First-principles data

When the Co-Pd compound CoPd (Pmma) is calculated with DFT-PBEsol, the orbital moment m_orb of the most strongly magnetic element is 0.092 μB.
When the Ti-Ru-Fe compound TiRuFe₂ (P4/mmm) (lattice parameters set to VRuFe₂ values) is calculated with DFT-PBEsol, the orbital moment m_orb of the most strongly magnetic element is 0.045 μB.
We ran DFT (LDA) on the Mn-Pd-Ni-Ga compound MnPdNiGa (I4̄m2) and found that its orbital moment m_orb of the most strongly magnetic element is 0.042 μB.
We ran DFT (LDA) on VAg3 (I4/mmm) (remark: not the ground state) and found that its orbital moment m_orb of the most strongly magnetic element is -0.032 μB.
We ran DFT (LDA) on the Mn-Co-Zn compound MnCoZn₂ (I4/mmm) (under 9 GPa pressure) and found that its orbital moment m_orb of the most strongly magnetic element is 0.029 μB.
When the Mn-Ru-Pt-Ni compound MnRu₂PtNi₄ (P4/mmm) is calculated with DFT-r2SCAN (remark: doubtful), the orbital moment m_orb of the most strongly magnetic element is 0.022 μB.
When the Co-Ni-Al compound CoNi₂Al (P4/mmm) is calculated with DFT-PBEsol, the orbital moment m_orb of the most strongly magnetic element is 0.087 μB.
When MnPt2Sb (I4/mmm) (on the lattice of MnRh2Sb) is calculated with DFT-PBEsol, the orbital moment m_orb of the most strongly magnetic element is -0.009 μB.